DFT results

We ran PBEsol on HfNi2Si2 in I4/mmm (+2% biaxial strain in the (100) plane) and found that its DOS near E_F (about ±0.2 eV) is 0.549 states/eV per atom, its E_strained − E_unstrained is 8.856 meV per atom and its mean in-plane normal stress in the tension-positive convention is 5.243 GPa.

We ran LDA on Ni5Cd4Ga in P4/m, tetragonal (at the lattice parameters of Ni5Zn4Ga) and found that its DOS near E_F (about ±0.2 eV) is 0.503 states/eV per atom.

We ran PBE+D3 on LiAlPI in P63mc, hexagonal ((0001) in-plane biaxial strain of -1%) (remark: doubtful) and found that its DOS near E_F (about ±0.2 eV) is 0.151 states/eV per atom.

When Ta2VSi6 in C222 (+3% biaxial strain in the (001) plane, other dimensions held) is calculated with LDA, the DOS near E_F (about ±0.2 eV) is 0.403 states/eV per atom.

When a freestanding sheet of tantalum diselenide (TaSe2) is calculated with r2SCAN, the DOS near E_F (about ±0.2 eV) is 0.771 states/eV per atom.

We ran PBE on Heusler FeCo2In ((001) in-plane biaxial strain of +1.5%) (remark: doubtful) and found that its DOS near E_F (about ±0.2 eV) is 0.419 states/eV per atom and its electron spin polarization in an energy window around E_F is 0.65 %.

When elemental silver (Ag) is calculated with PBE, the DOS near E_F (about ±0.2 eV) is 0.275 states/eV per atom and the mean magnitude of the group velocity on the Fermi surface is 13.95 10⁵ m/s.

When HfSeTe in P3m1, trigonal (uniaxial strain ∥ [11-20]: +3%, transverse dimensions constant) is calculated with PBE+D3(BJ), the DOS near E_F (about ±0.2 eV) is 0.208 states/eV per atom, the E_strained − E_unstrained is 6.962 meV per atom and the uniaxial stress σ (positive in tension) is 2.667 GPa.

When Sr2AlVO6 in P4/mmm, tetragonal is calculated with PBEsol+U, the DOS near E_F (about ±0.2 eV) is 0.084 states/eV per atom.

We ran SCAN on tantalum mononitride (TaN) in P63/mmc, hexagonal (at the lattice parameters of MoN) and found that its DOS near E_F (about ±0.2 eV) is 0.190 states/eV per atom.

We ran r2SCAN on Be5Zn in P6/mmm, hexagonal and found that its DOS near E_F (about ±0.2 eV) is 0.184 states/eV per atom.

We ran PBE on HfTiN in Cmmm, orthorhombic ((010) biaxial strain, ε_∥ = -3%, ε_⊥ = 0) and found that its DOS near E_F (about ±0.2 eV) is 0.456 states/eV per atom, its E_strained − E_unstrained is 40.62 meV per atom and its mean in-plane normal stress in the tension-positive convention is -16.50 GPa.

When Sn2NCl in R-3m, rhombohedral is calculated with optB88-vdW, the DOS near E_F (about ±0.2 eV) is 0.199 states/eV per atom and the mean magnitude of the group velocity on the Fermi surface is 5.115 10⁵ m/s.

We ran r²SCAN+SOC on InAl2As2Bi in P3m1, trigonal (at the lattice parameters of InAl2As2Sb) and found that its DOS near E_F (about ±0.2 eV) is 0.134 states/eV per atom.

When TaNb2C3 in Immm, orthorhombic (-0.75% [001] uniaxial strain) is calculated with LAK, the DOS near E_F (about ±0.2 eV) is 0.313 states/eV per atom.

When cobalt metastannate (CoSnO3) in R-3, rhombohedral is calculated with PBEsol (remark: not the ground state; doubtful), the DOS near E_F (about ±0.2 eV) is 0.403 states/eV per atom.

When fcc chromium metal is calculated with PBEsol, the DOS near E_F (about ±0.2 eV) is 1.772 states/eV per atom, the mean magnitude of the group velocity on the Fermi surface is 3.296 10⁵ m/s and the structural energy difference ΔE relative to the bcc phase is 408.3 meV per atom.

We ran PBEsol on La2AuGe3Si3 in Amm2, orthorhombic (at 2 gigapascals) and found that its DOS near E_F (about ±0.2 eV) is 0.259 states/eV per atom.

When RhCo in P-6m2 (+1.2% biaxial strain in the (10-10) plane) is calculated with PBEsol, the DOS near E_F (about ±0.2 eV) is 1.173 states/eV per atom, the mean magnitude of the group velocity on the Fermi surface is 3.459 10⁵ m/s, the electron spin polarization in an energy window around E_F is -11.07 %, the largest local magnetic moment (spin contribution) is 1.921 μ_B, the E_strained − E_unstrained is 4.789 meV per atom and the mean in-plane normal stress in the tension-positive convention is 5.361 GPa.

We ran PBE on AlCu in P4/nmm, tetragonal and found that its DOS near E_F (about ±0.2 eV) is 0.236 states/eV per atom and its mean magnitude of the group velocity on the Fermi surface is 8.891 10⁵ m/s.

When HfTaCSn in P3m1, trigonal is calculated with PBEsol, the DOS near E_F (about ±0.2 eV) is 0.649 states/eV per atom.

We ran r2SCAN on Ni3Cu in Cmmm, orthorhombic and found that its DOS near E_F (about ±0.2 eV) is 0.977 states/eV per atom, its mean magnitude of the group velocity on the Fermi surface is 3.066 10⁵ m/s, its electron spin polarization in an energy window around E_F is -68.14 % and its largest local magnetic moment (spin contribution) is 0.665 μ_B.

We ran RPBE on Mo in Im-3m and found that its DOS near E_F (about ±0.2 eV) is 0.622 states/eV per atom and its mean magnitude of the group velocity on the Fermi surface is 8.034 10⁵ m/s.

We ran AM05+U on half-Heusler DyPtBi and found that its DOS near E_F (about ±0.2 eV) is 2.551 states/eV per atom, its mean magnitude of the group velocity on the Fermi surface is 0.441 10⁵ m/s, its electron spin polarization in an energy window around E_F is -94.76 % and its largest local magnetic moment (spin contribution) is 4.832 μ_B.